DFT results

According to r2SCAN, YGeF7 (P21/c, monoclinic) has an average net Bader charge per Y atom of 2.46 e, an average net Bader charge per Ge atom of 2.84 e and an average net Bader charge per F atom of -0.76 e. At the r²SCAN+U level, modified pyrochlore RbFe2F6 shows an average net Bader charge per Rb atom of 0.93 e, an average net Bader charge per Fe atom of 1.88 e and an average net Bader charge per F atom of -0.78 e. At the r²SCAN+rVV10 level, CsNiPaSe3 (P21/m, monoclinic) shows an average net Bader charge per Cs atom of 0.79 e, an average net Bader charge per Ni atom of 0.16 e, an average net Bader charge per Pa atom of 2.02 e and an average net Bader charge per Se atom of -0.99 e. According to r²SCAN+U, CeNb6Cl18 (R-3, rhombohedral) has an average net Bader charge per Ce atom of 2.11 e, an average net Bader charge per Nb atom of 1.46 e and an average net Bader charge per Cl atom of -0.60 e.